Computed values

formula	system	method	remark	minimum non-bonding separation of adsorbate H from surface Hf [Å]	largest change in Ru-C bond length on adsorption [Å]
(2,4-dimethylpentadienyl)(ethylcyclopentadienyl)ruthenium adsorbed on amorphous HfO2 with 6.7 OH per nm²	coverage 0.84 per nm², intact	r2SCAN+rVV10	one small patch, and a learned potential made the glass	2.79	0.026